Simulation summary

We ran r2SCAN+D3(BJ) on Hg₂I₂O₄PSb [Pm, no. 6] and found that its highest Γ-point phonon frequency of the simulation cell is 818.0 cm⁻¹.
When Ge₆PbSi [I4̄, no. 82] is calculated with HSE, the highest Γ-point phonon frequency of the simulation cell is 371.1 cm⁻¹ and the mixing energy relative to PbGe₃ and SiGe₃ in the I4̄2d structure is 25.14 meV/atom.